First-principles data

Task: estimate the harmonic transition-state theory on r²SCAN+rVV10//rev-vdW-DF2 result for O atom transfer from adsorbed MoO₂I to the Si-terminated Mo₃Si(110) surface, leaving MoOI* (remark: the same calculation in rev-vdW-DF2 missed its lab check on barriers).
Answer: log10(kf/s⁻¹) at 200 °C 4.0, log10(kf/s⁻¹) at 300 °C 5.6, log10(kf/s⁻¹) at 400 °C 6.7 and log10 of the reverse rate constant in s⁻¹ at 300 °C, per site at unit coverages 7.6